{"formula": "Al3CuY3", "sg": "C2/m", "xc": "r2SCAN meta-GGA", "electric field gradient Vzz at Cu [×10²¹ V/m²]": 2.17, "(Vxx − Vyy)/Vzz at the Cu site": 0.33, "abs(CQ) for Cu [MHz]": 11.5, "maximum copper nuclear quadrupole resonance (NQR) frequency [MHz]": 5.87}
{"formula": "Zn3PdBa4", "sg": "Pmm2", "xc": "r2SCAN meta-GGA", "reflectivity (450 nm) [%]": 35, "reflectivity (550 nm) [%]": 55, "reflectivity (633 nm) [%]": 60, "reflectivity (650 nm) [%]": 61}